Calculated properties

[MACE-MPA-0 (machine-learned potential)] Sr2OsRuFe2Si4 [C222] (remark: not the ground state; without LO-TO splitting): top optical phonon = 384 cm-1